According to r2SCAN with HSE06 band edges, Mg on Ba's site in Ba2MgMoO6 [Fm-3m] (in the growth that favours it most) (remark: further charges may be stable) has a formation energy E_f of the defect with charge 0 for a Fermi level at the top of the valence band of 2.41 eV and a formation energy E_f of the defect with charge -1 for a Fermi level at the top of the valence band of 6.09 eV.

According to r2SCAN+rVV10, a (110) slab of La₄As₃ [I4̄3d, No. 220] (top layer As, then LaAs) has a work function Φ of 3.3 eV.

According to HSE06 hybrid DFT, a random alloy of MoTe1.933O0.067 [P63/mmc] has a calculated VBM–CBM gap of 1.2 eV.

At the r2SCAN with HSE06 band edges level, a Zn vacancy in Nb₂ZnBa₃O₉ [P3̄m1, No. 164] (at the chemical potential limit most favorable to the defect) shows a ΔH_f (E_F = E_VBM + E_g/2) of 1.21 eV.